formula & symmetry & lab value & functional & result \\
\hline
Cs2Tl2PdSn2Te9 & #127 & - & Boltzmann equation in r2SCAN+rVV10 & relative coherence contribution to the lattice thermal conductivity at 300 K (BTE, r2SCAN) 41.15 %; ratio of maximum to minimum directional lattice thermal conductivity at 300 K from the Boltzmann transport equation with the r2SCAN functional 1.32; κ_lat along the lowest-conductivity axis (T = 300 K, BTE, r²SCAN) 0.27 W m⁻¹ K⁻¹; mean relative phonon linewidth at 300 K (BTE, r2SCAN) 5.78 %; average lattice thermal conductivity at 300 K (r2SCAN+rVV10) 0.30 W m⁻¹ K⁻¹ \\
beta-selenium dioxide & - & - & Boltzmann equation in r2SCAN+rVV10 & relative coherence contribution to the lattice thermal conductivity at 300 K (BTE, r2SCAN) 13.07 %; ratio of maximum to minimum directional lattice thermal conductivity at 300 K from the Boltzmann transport equation with the r2SCAN functional 3.14; κ_lat along the lowest-conductivity axis (T = 300 K, BTE, r²SCAN) 1.06 W m⁻¹ K⁻¹; mean relative phonon linewidth at 300 K (BTE, r2SCAN) 3.94 %; average lattice thermal conductivity at 300 K (r2SCAN+rVV10) 1.9 W m⁻¹ K⁻¹ \\
Sr2Bi2O5 & #62 & - & Boltzmann equation in r2SCAN & relative coherence contribution to the lattice thermal conductivity at 300 K (BTE, r2SCAN) 9.52 %; ratio of maximum to minimum directional lattice thermal conductivity at 300 K from the Boltzmann transport equation with the r2SCAN functional 2.12; κ_lat along the lowest-conductivity axis (T = 300 K, r²SCAN) 1.80 W m⁻¹ K⁻¹; mean relative phonon linewidth at 300 K (BTE, r2SCAN) 3.04 %; average lattice thermal conductivity at 300 K from the Boltzmann transport equation with r2SCAN 2.98 W m⁻¹ K⁻¹ \\
Cu2CdGeTe3S & #8 & - & Boltzmann equation in r2SCAN+rVV10 & relative coherence contribution to the lattice thermal conductivity at 300 K (BTE, r2SCAN) 1.74 %; ratio of maximum to minimum directional lattice thermal conductivity at 300 K from the Boltzmann transport equation with the r2SCAN functional 1.27; κ_lat along the lowest-conductivity axis (T = 300 K, BTE, r²SCAN) 3.40 W m⁻¹ K⁻¹; mean relative phonon linewidth at 300 K (BTE, r2SCAN) 2.01 %; average lattice thermal conductivity at 300 K (r2SCAN+rVV10) 3.9 W m⁻¹ K⁻¹ \\
ordered Mg0.2Cd0.8S & #82 & - & Boltzmann equation in r2SCAN+rVV10 & relative coherence contribution to the lattice thermal conductivity at 300 K (BTE, r2SCAN) 1.43 %; ratio of the largest to the smallest principal lattice thermal conductivity at 300 K in r2SCAN with van der Waals interactions 1.3; lattice thermal conductivity along the least conductive direction at 300 K (dispersion-corrected r2SCAN) 5.81 W m⁻¹ K⁻¹; mode-averaged phonon linewidth normalized by frequency at 300 K in r2SCAN with van der Waals corrections 1.2 %; average lattice thermal conductivity at 300 K from the Boltzmann transport equation with r2SCAN 6.81 W m⁻¹ K⁻¹ \\
monoclinic zirconia & - & thermal conductivity 7.1 W/(m K) (monoclinic, ceramic, 298 K) & Boltzmann equation in r2SCAN & relative coherence contribution to the lattice thermal conductivity at 300 K (BTE, r2SCAN) 4.36 %; ratio of maximum to minimum directional lattice thermal conductivity at 300 K from the Boltzmann transport equation with the r2SCAN functional 1.34; κ_lat along the lowest-conductivity axis (T = 300 K, BTE, r²SCAN) 8.69 W m⁻¹ K⁻¹; mean relative phonon linewidth at 300 K (BTE, r2SCAN) 1.59 %; r2SCAN direction-averaged lattice thermal conductivity κL at 300 K 10.26 W m⁻¹ K⁻¹ \\
MgS & F-43m & - & Boltzmann equation in r2SCAN & relative coherence contribution to the lattice thermal conductivity at 300 K (BTE, r2SCAN) 0.45 %; ratio of maximum to minimum directional lattice thermal conductivity at 300 K from the Boltzmann transport equation with the r2SCAN functional 1.00; κ_lat along the lowest-conductivity axis (T = 300 K, BTE, r²SCAN) 43.36 W m⁻¹ K⁻¹; mean relative phonon linewidth at 300 K (BTE, r2SCAN) 0.63 %; r2SCAN direction-averaged lattice thermal conductivity κL at 300 K 43.4 W m⁻¹ K⁻¹ \\
Y6IrO12 & #148 & - & Boltzmann equation in r2SCAN & relative coherence contribution to the lattice thermal conductivity at 300 K (BTE, r2SCAN) 8.11 %; mean relative phonon linewidth at 300 K (BTE, r2SCAN) 2.05 % \\
SnGeTe2 & P21/m & - & Boltzmann equation in r2SCAN+rVV10 & relative coherence contribution to the lattice thermal conductivity at 300 K (BTE, r2SCAN) 4.00 %; ratio of maximum to minimum directional lattice thermal conductivity at 300 K from the Boltzmann transport equation with the r2SCAN functional 4.83; κ_lat along the lowest-conductivity axis (T = 300 K, BTE, r²SCAN) 0.61 W m⁻¹ K⁻¹; mean relative phonon linewidth at 300 K (BTE, r2SCAN) 1.50 %; average lattice thermal conductivity at 300 K from the Boltzmann transport equation with r2SCAN 1.67 W m⁻¹ K⁻¹ \\
CuAu-ordered GaAs0.5P0.5 & - & GaAs0.5P0.5 (alloy, F-43m): thermal conductivity 0.14 W/(cm K) (polycrystal, 273 K, Te-, Se- or Si-doped, n = 2-4e18 cm-3) & Boltzmann equation in r2SCAN & relative coherence contribution to the lattice thermal conductivity at 300 K (BTE, r2SCAN) 0.00 %; ratio of maximum to minimum directional lattice thermal conductivity at 300 K from the Boltzmann transport equation with the r2SCAN functional 1.18; κ_lat along the lowest-conductivity axis (T = 300 K, BTE, r²SCAN) 40.13 W m⁻¹ K⁻¹; mean relative phonon linewidth at 300 K (BTE, r2SCAN) 0.50 %; average lattice thermal conductivity at 300 K from the Boltzmann transport equation with r2SCAN 45.02 W m⁻¹ K⁻¹ \\
pyrochlore lanthanum hafnate & #227 & - & Boltzmann equation in r2SCAN & relative coherence contribution to the lattice thermal conductivity at 300 K (BTE, r2SCAN) 19.81 %; ratio of maximum to minimum directional lattice thermal conductivity at 300 K from the Boltzmann transport equation with the r2SCAN functional 1.00; κ_lat along the lowest-conductivity axis (T = 300 K, BTE, r²SCAN) 2.92 W m⁻¹ K⁻¹; mean relative phonon linewidth at 300 K (BTE, r2SCAN) 4.09 %; average lattice thermal conductivity at 300 K from the Boltzmann transport equation with r2SCAN 2.92 W m⁻¹ K⁻¹ \\
CsTmCoS3 & Cmcm & - & Boltzmann equation in r2SCAN+rVV10 & relative coherence contribution to the lattice thermal conductivity at 300 K (BTE, r2SCAN) 2.87 %; mean relative phonon linewidth at 300 K (BTE, r2SCAN) 1.35 % \\
stannite copper cadmium germanium selenide & #121 & - & Boltzmann equation in r2SCAN & relative coherence contribution to the lattice thermal conductivity at 300 K (BTE, r2SCAN) 2.88 %; ratio of maximum to minimum directional lattice thermal conductivity at 300 K from the Boltzmann transport equation with the r2SCAN functional 1.12; κ_lat along the lowest-conductivity axis (T = 300 K, BTE, r²SCAN) 3.85 W m⁻¹ K⁻¹; mode-averaged phonon linewidth normalized by frequency at 300 K with the r2SCAN meta-GGA 3.8 %; average lattice thermal conductivity at 300 K from the Boltzmann transport equation with r2SCAN 4.15 W m⁻¹ K⁻¹ \\
Zn4Ta2O9 & P-3c1 & - & Boltzmann equation in r2SCAN & relative coherence contribution to the lattice thermal conductivity at 300 K (BTE, r2SCAN) 22.86 %; ratio of maximum to minimum directional lattice thermal conductivity at 300 K from the Boltzmann transport equation with the r2SCAN functional 1.09; κ_lat along the lowest-conductivity axis (T = 300 K, BTE, r²SCAN) 2.83 W m⁻¹ K⁻¹; mean relative phonon linewidth at 300 K (BTE, r2SCAN) 4.45 %; average lattice thermal conductivity at 300 K from the Boltzmann transport equation with r2SCAN 2.92 W m⁻¹ K⁻¹ \\
scheelite-type lutetium orthovanadate & - & LuVO4 (I41/amd): thermal conductivity 7.5 W/(m K) (single crystal, along a, undoped, approximate literature average) & Boltzmann equation in r2SCAN & relative coherence contribution to the lattice thermal conductivity at 300 K (BTE, r2SCAN) 5.72 %; ratio of maximum to minimum directional lattice thermal conductivity at 300 K from the Boltzmann transport equation with the r2SCAN functional 1.24; κ_lat along the lowest-conductivity axis (T = 300 K, BTE, r²SCAN) 5.43 W m⁻¹ K⁻¹; mean relative phonon linewidth at 300 K (BTE, r2SCAN) 1.80 %; r2SCAN direction-averaged lattice thermal conductivity κL at 300 K 6.3 W m⁻¹ K⁻¹ \\
KMgAlAs2 & #66 & - & Boltzmann equation in r2SCAN & relative coherence contribution to the lattice thermal conductivity at 300 K (BTE, r2SCAN) 5.65 %; r2SCAN anisotropy ratio (max/min) of the lattice thermal conductivity κL at 300 K 5.1; κ_lat along the lowest-conductivity axis (T = 300 K, r²SCAN) 0.76 W m⁻¹ K⁻¹; mode-averaged phonon linewidth normalized by frequency at 300 K with the r2SCAN meta-GGA 2.4 %; average lattice thermal conductivity at 300 K from the Boltzmann transport equation with r2SCAN 2.57 W m⁻¹ K⁻¹ \\
CaMgP2Se6 & R3 & - & Boltzmann equation in r2SCAN+rVV10 & relative coherence contribution to the lattice thermal conductivity at 300 K (BTE, r2SCAN) 3.00 %; ratio of the largest to the smallest principal lattice thermal conductivity at 300 K in r2SCAN with van der Waals interactions 4.8; κ_lat along the lowest-conductivity axis (T = 300 K, BTE, r²SCAN) 0.89 W m⁻¹ K⁻¹; mode-averaged phonon linewidth normalized by frequency at 300 K in r2SCAN with van der Waals corrections 1.7 %; average lattice thermal conductivity at 300 K from the Boltzmann transport equation with r2SCAN 3.16 W m⁻¹ K⁻¹ \\
CdBeO2 & #122 & - & Boltzmann equation in r2SCAN & relative coherence contribution to the lattice thermal conductivity at 300 K (BTE, r2SCAN) 4.30 %; ratio of maximum to minimum directional lattice thermal conductivity at 300 K from the Boltzmann transport equation with the r2SCAN functional 1.10; κ_lat along the lowest-conductivity axis (T = 300 K, BTE, r²SCAN) 8.19 W m⁻¹ K⁻¹; mean relative phonon linewidth at 300 K (BTE, r2SCAN) 1.71 %; r2SCAN direction-averaged lattice thermal conductivity κL at 300 K 8.7 W m⁻¹ K⁻¹ \\
ZnAlAsSe & #31 & - & Boltzmann equation in r2SCAN+rVV10 & relative coherence contribution to the lattice thermal conductivity at 300 K (BTE, r2SCAN) 0.45 %; ratio of maximum to minimum directional lattice thermal conductivity at 300 K from the Boltzmann transport equation with the r2SCAN functional 1.11; κ_lat along the lowest-conductivity axis (T = 300 K, BTE, r²SCAN) 15.18 W m⁻¹ K⁻¹; mean relative phonon linewidth at 300 K (BTE, r2SCAN) 0.71 %; average lattice thermal conductivity at 300 K from the Boltzmann transport equation with r2SCAN 15.78 W m⁻¹ K⁻¹; r²SCAN+rVV10 κl,avg at T = 300 K and grain size d = 20 nm 3.3 W m⁻¹ K⁻¹ \\
TmHO & #166 & - & Boltzmann equation in r2SCAN & relative coherence contribution to the lattice thermal conductivity at 300 K (BTE, r2SCAN) 1.02 %; ratio of maximum to minimum directional lattice thermal conductivity at 300 K from the Boltzmann transport equation with the r2SCAN functional 1.54; κ_lat along the lowest-conductivity axis (T = 300 K, r²SCAN) 13.6 W m⁻¹ K⁻¹; mean relative phonon linewidth at 300 K (BTE, r2SCAN) 1.69 %; average lattice thermal conductivity at 300 K from the Boltzmann transport equation with r2SCAN 18.45 W m⁻¹ K⁻¹ \\
Pd3SnO8 & #3 & - & Boltzmann equation in r2SCAN & relative coherence contribution to the lattice thermal conductivity at 300 K (BTE, r2SCAN) 0.61 %; ratio of maximum to minimum directional lattice thermal conductivity at 300 K from the Boltzmann transport equation with the r2SCAN functional 1.21; κ_lat along the lowest-conductivity axis (T = 300 K, BTE, r²SCAN) 24.22 W m⁻¹ K⁻¹; mean relative phonon linewidth at 300 K (BTE, r2SCAN) 0.70 %; average lattice thermal conductivity at 300 K from the Boltzmann transport equation with r2SCAN 26.59 W m⁻¹ K⁻¹ \\
Ba3Sc2F12 & #127 & - & Boltzmann equation in r2SCAN & relative coherence contribution to the lattice thermal conductivity at 300 K (BTE, r2SCAN) 23.62 %; ratio of maximum to minimum directional lattice thermal conductivity at 300 K from the Boltzmann transport equation with the r2SCAN functional 1.14; κ_lat along the lowest-conductivity axis (T = 300 K, BTE, r²SCAN) 1.80 W m⁻¹ K⁻¹; mean relative phonon linewidth at 300 K (BTE, r2SCAN) 4.14 %; r2SCAN direction-averaged lattice thermal conductivity κL at 300 K 1.9 W m⁻¹ K⁻¹ \\
BaGa12O19 (barium hexagallate) & #186 & - & Boltzmann equation in r2SCAN & relative coherence contribution to the lattice thermal conductivity at 300 K (BTE, r2SCAN) 18.82 %; mean relative phonon linewidth at 300 K (BTE, r2SCAN) 2.31 % \\
CdAl2SiN4 & #62 & - & Boltzmann equation in r2SCAN+rVV10 & relative coherence contribution to the lattice thermal conductivity at 300 K (BTE, r2SCAN) 0.98 %; ratio of maximum to minimum directional lattice thermal conductivity at 300 K from the Boltzmann transport equation with the r2SCAN functional 1.40; κ_lat along the lowest-conductivity axis (T = 300 K, BTE, r²SCAN) 29.68 W m⁻¹ K⁻¹; mean relative phonon linewidth at 300 K (BTE, r2SCAN) 0.46 %; average lattice thermal conductivity at 300 K (r2SCAN+rVV10) 36.2 W m⁻¹ K⁻¹ \\